Cd3STe2 (space group C2); PBEsol (remark: doubtful: it relaxed to a cell whose proportions differ from the given one's by over 8%); density of states N(E) averaged over approximately EF ± 0.2 eV: 0.020 states/eV per atom
C3Nb3Zr (space group R3m); r2SCAN (remark: doubtful: the average over energy may be far from the value at the Fermi level itself, and can even change the other way); density of states N(E) averaged over approximately EF ± 0.2 eV: 0.649 states/eV per atom